DFT results

1. the reaction Ti(CH2)* → Ti* + CH2* on Si/Ti-terminated C54-TiSi2(131) (axes a < b < c): rev-vdW-DF2 Ti–C distance in the transition state, breaking bond 2.95 Å, magnitude of the TS imaginary frequency with the slab atoms held fixed 25 cm⁻¹, net Bader charge on the adsorbate in the activated complex -0.42 e, ZPE correction to the forward barrier -0.03 eV